According to DFT-r2SCAN, Cs2PuF6 in P-3m1 (remark: the magnetic order is undecided) has a net moment of 0.44 μB per atom.
At the DFT-PBE level, KCu4As2 in R-3m shows a density of 5.69 g/cm³, an energy above competing phases of -17 meV/atom, a cohesive energy of 3.16 eV/atom and a states at Fermi level of 0.30 per eV per atom.
According to DFT-r2SCAN, Ga5O6 in P2/m has a volume of 11.5 Å³ per atom.
At the DFT-r2SCAN level, LuHfTaO6 in Cm shows an energy of formation of -3.53 eV per atom.
At the rev-vdW-DF2 level, LiCN in P4/nmm shows an energy of formation of -0.18 eV per atom. In experiments on LiCN (Pnma), the formation enthalpy is -121 kJ/mol.
According to DFT-PBE, chalcopyrite-type zinc germanium phosphide has an energy of formation of -0.23 eV per atom. In the lab, it shows a formation enthalpy of -96.7 kJ/mol.
According to r2SCAN+rVV10, Na2CuBe3P3 in R3m has a volume of 15.7 Å³ per atom.
According to r2SCAN+rVV10, BaPtS3 in P6_3/mmc has an energy of formation of -1.19 eV per atom.